First-principles data

Compound  Symmetry  Case  Method  Result
anti-bixbyite Mg₃N₂  -  germanium atom occupying a nitrogen lattice site (site 2 of 2), substitution level 1/16  r²SCAN+rVV10  substitution energy E_sub 5.5 eV
CeNi₂Si₂  I4/mmm, No. 139  neutral silicon vacancy, calculated in a cell of 25 atoms  rev-vdW-DF2  average DOS within approximately ±0.4 eV of the Fermi level 2.030 states/eV per atom